Simulation summary

ordered Mg₀.₅Cd₀.₅SO₄ [Amm2] by MACE-MPA-0 (machine-learned potential) => ΔH_f -1.80 eV/atom
ScSbSe₂Te [R3m], freestanding sheet, 1 monolayer by LDA (remark: doubtful: it includes the strain energy of another functional's geometry) => ΔH_f -0.84 eV/atom